DFT results

Q: What does HSE06 with spin-orbit coupling give for AgBiTi₂O₆ in Pmc2₁?
A: The energy gap Eg from the HSE06 hybrid functional with spin–orbit interaction is 3.35 eV, the spin splitting at the top of the valence band with the HSE06 hybrid functional is 19 meV, the CBM spin splitting (HSE06) is 77 meV, the HSE06 k-linear spin-splitting coefficient at the CBM is 0.47 eV Å, the relative weight of the Rashba component in the HSE06 conduction-band-edge spin texture is 61 % and the HSE06 single-axis weight of the spin polarisation at the bottom of the conduction band is 99 %.

Task: estimate the r2SCAN+U, with HSE06's ε∞ result for LaGdCuTiO₆ in Pc.
Answer: low-frequency dielectric constant 44

Q: What does r2SCAN+rVV10 give for B2 YMg in Pm-3m?
A: The ρ is 3.42 g/cc, the cohesive energy Ec is 3.20 eV atom⁻¹ and the DOS(EF) is 1.181 per eV per atom.

Task: estimate the Meep, on r2SCAN with the gap of HSE06 result for Ca₂TeBrCl in R3m (gap: HSE06, wavelength: 190, period: 100, width: 30, height: 150).
Answer: wire-grid polarizer extinction ratio at 190 nm 35.9 dB and 190 nm transmittance as a wire-grid polarizer 25 %

Q: What does r2SCAN+rVV10 give for TiTa2S6 in P-31m?
A: The plasma frequency ωp along a is 4.66 eV, the plasma frequency along the b axis is 4.66 eV, the ħω_p,c is 1.35 eV and the max. eigenvalue of the ωp tensor is 4.66 eV.

Q: What does DFT-r2SCAN give for the (11-20) face of Mg₃InP₃ in R3m?
A: The E_surf is 0.7 J m⁻².

Task: estimate the DFT-PBEsol result for HoCoNiB₂ in I-4m2.
Answer: ρ 9.10 g/cc and DOS(EF) 0.49 per eV per atom

Task: estimate the DFT-r2SCAN result for Sc7Al in P-6m2.
Answer: ρ 3.01 g/cc, ΔE vs. competing phases 85 meV/atom, cohesive energy Ec 4.04 eV atom⁻¹ and DOS(EF) 1.37 per eV per atom